DFT results

Within DFT (LDA), a (111)-oriented surface of AuSn2 (#225) (11.6 Å thin film) is found to have a N(E) within ~0.2 eV of EF of 0.417 states/eV per atom. Within DFT-PBEsol, a (101) film of CuO (about 8 Å thick, with Se for the outermost O) is found to have a N(E) within ~0.2 eV of EF of 0.453 states/eV per atom, a DOS spin polarization near EF of 8.03 % and a maximum local spin moment of 0.296 Bohr magnetons. A (10-11)-oriented surface of NaIn2 (#191) (11.1 Å thin film) was studied in DFT-PBE, where its N(E) within ~0.2 eV of EF equals 0.475 states/eV per atom. The (010) surface of Pd2SiGe (Pmc21) (6.2 Å film) was studied in DFT-PBE (remark: doubtful), where its N(E) within ~0.2 eV of EF equals 0.342 states/eV per atom. Within vdW-DF-cx, a (010)-oriented surface of Pd5PtGe3 (#38) (11.5 Å thin film) is found to have a N(E) within ~0.2 eV of EF of 0.292 states/eV per atom. metallic silver (Ag) (#12) was studied in DFT-PBEsol, where its N(E) within ~0.2 eV of EF equals 0.274 states/eV per atom and its Fermi-surface average of vF equals 13.84 10⁵ m/s. Within r2SCAN+D3(BJ), a (10-11)-oriented surface of dibarium nitride (Ba2N) (#166) (16.8 Å thin film) is found to have a N(E) within ~0.2 eV of EF of 0.494 states/eV per atom. Within DFT-PBE, a (11-20) film of Al (about 10 Å thick) is found to have a N(E) within ~0.2 eV of EF of 0.505 states/eV per atom. Within DFT-PBE, a (11-20)-oriented surface of TiMoN2 (#187) (4.3 Å thin film) is found to have a N(E) within ~0.2 eV of EF of 0.688 states/eV per atom. The (10-10) surface of Ta2NbC3 (P-3m1) (10.9 Å film) was studied in DFT-PBEsol, where its N(E) within ~0.2 eV of EF equals 0.409 states/eV per atom. The (110) surface of TiNbSi4 (F222) (6.3 Å film) was studied in rev-vdW-DF2, where its N(E) within ~0.2 eV of EF equals 0.607 states/eV per atom. Within LDA (VWN), a (0001)-oriented surface of Cu3Sn (#194) (8.6 Å thin film) is found to have a N(E) within ~0.2 eV of EF of 0.281 states/eV per atom. A 2D sheet of TiSSe (#156) (2L) was studied in PBE+D3(BJ), where its N(E) within ~0.2 eV of EF equals 0.246 states/eV per atom. Ni2GeSi (#26) was studied in DFT-PBEsol, where its N(E) within ~0.2 eV of EF equals 0.301 states/eV per atom. The (110) surface of Ni2InSn (Fm-3m) (4.5 Å film) was studied in vdW-DF-C09 (remark: doubtful), where its N(E) within ~0.2 eV of EF equals 0.543 states/eV per atom. A (10-10)-oriented surface of δ′-niobium(III) nitride (#194) (10.3 Å thin film) was studied in AM05, where its N(E) within ~0.2 eV of EF equals 0.513 states/eV per atom.